We ran r2SCAN shifted to the HSE06 gap on GaCr₅Se₈ [C2/m, monoclinic] and found that its calculated onset above band gap is 0.27 eV, its onset of direct absorption at 10 per μm is 1.29 eV, its direct absorption at 589 nm is 32 per μm and its efficiency of an ideal solar cell 0.5 μm thick by direct absorption is 23.2 %.
When C₆H₄Ag₂N₈ [Pna2₁, orthorhombic] is calculated with r2SCAN+rVV10, the elastic constant (C44) is 6.3 GPa, the elastic constant (C55) is 10.4 GPa and the elastic constant (C66) is 1.9 GPa.
When Ca₃OsN₃ [P6₃/m, hexagonal] is calculated with r2SCAN, the quadrupole coupling size (N) is 0.397 MHz and the highest NQR line (N) is 0.360 MHz.
We ran r2SCAN on Y₂ScCu₄Si₄ [Immm, orthorhombic] and found that its mean Bader charge (Y) is 1.65 e, its mean Bader charge (Sc) is 1.57 e, its mean Bader charge (Cu) is -0.35 e and its mean Bader charge (Si) is -0.87 e.
When Dy₅Tl₃ [I4/mcm, tetragonal] is calculated with r2SCAN, the electrons outside the atoms per formula unit is 0.13.
We ran r2SCAN on sodium zinc orthosilicate [Pc, monoclinic] and found that its electron density of states mass is 0.44 m_e, its effective density of conduction states at 300 K is 7.2e+18 per cm³, its distance to the next conduction band is 3.17 eV, its hole mass is 5.2 m_e, its hole density of states mass is 9.9 m_e and its effective density of valence states at 300 K is 7.8e+20 per cm³.
When BaAgI₃ [C2/m, monoclinic] is calculated with r2SCAN+rVV10, the energy above hull is 43 meV/atom, the cohesive energy is 3.27 eV/atom, the density is 5.18 g/cm³ and the formation energy with spin-orbit coupling is -1.306 eV/atom.
When MnGe₁₃Si₁₇P [Pm, monoclinic] is calculated with r2SCAN shifted to the HSE06 gap, the refractive index at 589 nm (at 15° from c) is 4.11, the refractive index at 589 nm (along b) is 4.26 and the refractive index at 589 nm (at 15° from a) is 4.29.
When Ba3Pt2ScO9 [P-3m1] is calculated with r2SCAN, the field gradient Vzz (Sc) is 0.16 ×10²¹ V/m², the field gradient's asymmetry (Sc) is 0.00, the quadrupole coupling size (Sc) is 0.832 MHz and the highest NQR line (Sc) is 0.178 MHz.
We ran r2SCAN+rVV10 on C₃₈H₃₂F₂N₂Si₂ [P1̄, triclinic] and found that its distance to the next valence band is 0.04 eV.
When Ca5Pd4 [C2/m] is calculated with r2SCAN, the mean Bader basin volume (Ca) is 15.5 Å³ and the mean Bader basin volume (Pd) is 35.9 Å³.
When TaFeGe [Pnma, orthorhombic] is calculated with r2SCAN, the mean Bader basin volume (Ta) is 14.9 Å³, the mean Bader basin volume (Fe) is 12.1 Å³ and the mean Bader basin volume (Ge) is 16.6 Å³.